DFT results

| Formula | System | Method | Remark | Result |
|---|---|---|---|---|
| kappa-phase Hf9W4S | - | DFT (r2SCAN) | - | plasma frequency anisotropy ω_p,mid/ω_p,max along the principal axes 0.84; fraction of incident solar radiation absorbed by a flat surface 44 %; light transmittance τ_v of a layer of thickness 200 nm under daylight illumination 0.00 %; plasmonic figure of merit −ε′/ε″ at 555 nm 0.00; reflectance (555 nm) 54 %; polarization contrast in reflectance at 555 nm 0 points |
| scheelite-type strontium tungsten oxide | bands: hse06, direction: fastest, kelvin: 300, field: 300, length: 50, screening: 0.046 | ensemble Monte Carlo (on r2SCAN's valleys corrected by HSE06, with an input set by hand) | with an input chosen by hand | peak electron drift velocity 0.44 10⁷ cm/s; field strength at which the electron drift velocity rises to 90% of its maximum 1500 kV/cm; electron drift velocity reduction from E_peak to 2E_peak 3 %; electron drift velocity at 300 kV/cm 0.19 10⁷ cm/s; mean electron energy ⟨E⟩ (F = 300 kV/cm) 0.051 eV; average electron transit velocity for the first 50 nm traveled in a 300 kV/cm field 0.187 10⁷ cm/s |